DFT results

FeY₃Te (space group #11) by r2SCAN => mean spins with what they induce (Fe) 1.46 μB
V₂Mn₂BaO₈ (space group #142) by r2SCAN => mean spins with what they induce (Mn) 4.93 μB